First-principles data

Calculations on Nb(Hf) in SnHfSrRaO6 [No. 216] (1 in every 4 substituted) with r2SCAN yield a total spin moment per cell of 0.999 μ_B and a maximum site-projected spin moment of 0.762 μ_B. With PBEsol, we obtain for Cr(Sn) in rutile SnO2 (1 in every 8 substituted) a total spin moment per cell of 2 μ_B and a maximum site-projected spin moment of 1.768 μ_B. Calculations on Cd(Al) in VAlO4 [No. 216] (1 in every 8 substituted) with BEEF-vdW yield a total spin moment per cell of 1.001 μ_B and a maximum site-projected spin moment of 0.080 μ_B. Calculations on Fe(Ru) in CoRu2 [No. 164] (1 in every 18 substituted) with HSE12s (remark: doubtful) yield a total spin moment per cell of 36.45 μ_B. Calculations on V(Br)^0 in HgLi2Br4 [No. 111] (28-site supercell) with optB88-vdW yield a total spin moment per cell of 0.982 μ_B and a maximum site-projected spin moment of 0.281 μ_B. Calculations on P substituting for O (site 7 of 8) in Ca2Ru3O8 [P1] (1 in 16) with r2SCAN+rVV10 yield a total spin moment per cell of 7 μ_B and a maximum site-projected spin moment of 1.301 μ_B. With HSE06, we obtain for Ga(As)^0 (site 1 of 3) in Al3Ga5P5As3 [No. 6] (32-site supercell) (remark: doubtful) a total spin moment per cell of 0.000 μ_B. With PBEsol, we obtain for Ag(Ca) in HfLa2CaO6 [No. 14] (1 in every 4 substituted) (remark: doubtful: the moment doesn't fit the electron count, so bands are partly filled on this k-mesh) a total spin moment per cell of 0.778 μ_B and a maximum site-projected spin moment of 0.330 μ_B. Calculations on In(Zn) in ZnBeI4 [No. 23] (1 in every 8 substituted) with LDA yield a total spin moment per cell of 1.002 μ_B and a maximum site-projected spin moment of 0.254 μ_B. Calculations on Ta(V) in CrMo2VN4 [No. 156] (1 in every 4 substituted) with HISS yield a total spin moment per cell of 5.694 μ_B and a maximum site-projected spin moment of 2.451 μ_B. Calculations on Se(Br) in ordered CsCl0.75Br0.25 [No. 221] (1 in every 4 substituted) with MVS yield a total spin moment per cell of 0.994 μ_B and a maximum site-projected spin moment of 0.507 μ_B. With r2SCAN+rVV10, we obtain for As(Si) (site 1 of 3) in SiO2 [No. 12] (1 in every 12 substituted) a total spin moment per cell of 1 μ_B and a maximum site-projected spin moment of 0.227 μ_B.